DFT results

crystal  space group  theory  remark  energy of mixing from Pt2Ag and Ti2Ag in the Cmmm structure [meV/atom]
Ti-Pt-Ag compound Ti₇PtAg₄  C2/m  PET-OMat-S (machine-learned potential)  doubtful: the cell and its end members may not have kept one structure  -141.5
Ti-Pt-Ag compound TiPtAg  P2/m  PET-OMat-S (machine-learned potential)  doubtful: the cell and its end members may not have kept one structure  -356.7